Calculated properties

compound, space group, system, method, remark, result
ordered Ga₀.₁₂₅Al₀.₈₇₅As₀.₅Sb₀.₅, "R3m, no. 160", "S incorporated on the Sb sublattice (site 2 of 4), 1 in 12", r²SCAN, -, substitutional energy 0.1 eV
Ca₂Cu₃O₆Sr, "C2/m, no. 12", -, r²SCAN, -, heat of formation -2.0 eV atom⁻¹
Ga₅PdRh₄, "P4/mmm, no. 123", "(1 1 0) slab, 8.4 Å film", GGA-PBEsol, -, electron work function 4.9 eV
MnNaO₄, "P2₁/c, no. 14", "neutral Mn monovacancy, 24-atom cell", HISS, -, computed gap between the highest occupied and lowest unoccupied levels 1.184 eV; net spin magnetisation per cell 5 μ_B; largest local spin magnetic moment μ_spin 0.845 μ_B
O₅RuW, "Pmma, no. 51", "neutral O monovacancy (next to 2 Ru and 1 W), 28-atom cell", PBEsol+DMFT, -, largest local d moment surviving at long times in the paramagnet 0.273 μ_B; largest instantaneous d-shell moment m_inst 1.595 μ_B
N₄Sc₃Zr, "Cmmm, no. 65", "neutral Zr monovacancy, 32-atom cell, from the pure elements", BEEF-vdW, doubtful: it includes the strain energy of another functional's geometry, formation energy 5.1 eV
ordered Mg₀.₂₅Cd₀.₂₅Zn₀.₅Se₀.₇₅S₀.₂₅, "Cm, no. 8", -, HSE, doubtful: it includes the strain energy of another functional's geometry, alloy formation enthalpy from the R3m parent compounds MgCdZn₂S₄ and MgCdZn₂Se₄ -5.685 meV per atom
CuIn₂NiPd, "P3m1, no. 156", -, MS0, -, density of states within about 0.4 eV of the Fermi energy 0.481 states/eV per atom
Hf₄RhZn, "P4/mmm, no. 123", "Nb incorporated on the Hf sublattice (13-fold site), 1 in 16", PET-MAD-S 1.6 (machine-learned potential), -, substitutional energy 0.6 eV
Cs₂GeSe₃, "C2/m, no. 12", "neutral Se monovacancy (site 3 of 3), 36-atom cell", DD-r2SCANH, -, computed largest gap near E_F 3.188 eV; computed gap between the highest occupied and lowest unoccupied levels 3.188 eV
FrICl2, R-3m, -, HISS, -, computed largest gap near E_F 4.100 eV; computed gap between the highest occupied and lowest unoccupied levels 4.100 eV
Cu₂InPt₃, "Cmmm, no. 65", "(0 1 0) slab, 12.1 Å film", BEEF-vdW, -, density of states within about 0.2 eV of the Fermi energy 0.384 states/eV per atom
ZnAlAsSe, R3m, -, MACE-MPA-0 (machine-learned potential), -, K_0 69 GPa
C₂TiV, "P6₃/mmc, no. 194", "(112̄0) slab, 6.0 Å film", r²SCAN, -, computed bandgap 0.0 eV
CuGdOSe, "P4/nmm, no. 129", "(1 0 0) slab, 3.9 Å film", HSE, -, CBM depth below vacuum 2.7 eV
hexagonal Si₂Ta, -, "Au incorporated on the Ta sublattice, 11.1% Au", r²SCAN, -, lattice parameter a 4.759 angstrom; unit-cell edge length c 6.644 angstrom; ⟨d⟩ from the doped site to its 10 NNs 2.772 angstrom; ΔV/V (per-atom volumes) 0.694 %